First-principles data

[r2SCAN+U] IrEuP in P213: Curie–Weiss temperature = 18 K
[DFT (r2SCAN)] Ti2Si in Pnma: Curie–Weiss temperature = 49 K
[DFT (r2SCAN)] Fe2LaBa2O7 in I4/mmm: Curie–Weiss temperature = 270 K
[DFT (r2SCAN)] Pt5Rh3 in Cmmm: Curie–Weiss temperature = 265 K
[DFT (r2SCAN)] GaCuTi in P-6m2: Curie–Weiss temperature = -2.4 K
[DFT (r2SCAN)] BiMnSe2Br in C2/m: Curie–Weiss temperature = -107 K
[r2SCAN+U] Cu2EuBaS2F2 in P4mm: Curie–Weiss temperature = 0.74 K
[DFT (r2SCAN)] MnBiS2Br in C2/m: Curie–Weiss temperature = -108 K
[DFT (r2SCAN)] Sr3CaMn2Ti2O12 in Cmm2: Curie–Weiss temperature = -236 K
[DFT (r2SCAN)] WV3S6 in P6322: Curie–Weiss temperature = -321 K
[DFT (r2SCAN)] TiScAs in P4/nmm: Curie–Weiss temperature = 49 K
[DFT (r2SCAN)] Mo3S4 in P-1: Curie–Weiss temperature = 6.9 K
[DFT (r2SCAN)] VLaSi3 in P63/mmc (remark: The state that began with all its spins parallel has lost its moments, and lies 71 meV per spin above this order in r2SCAN, which is far less than parallel spins do in the model. So its spins don't follow the model, and none of these values can be relied on): Curie–Weiss temperature = -219 K
[r2SCAN+U] Al12Rh4Eu3 in P63/mmc: Curie–Weiss temperature = 119 K
[r2SCAN+U] Cd2Eu in Imma: Curie–Weiss temperature = 78 K [experiment: Curie-Weiss temperature = 50 K]
[DFT (r2SCAN)] V2CS in R-3m (remark: The state that began with all its spins parallel has lost its moments, and lies 20 meV per spin above this order in r2SCAN, which is far less than parallel spins do in the model. So its spins don't follow the model, and none of these values can be relied on): Curie–Weiss temperature = -120 K, fastest spin-wave speed = 76 km s⁻¹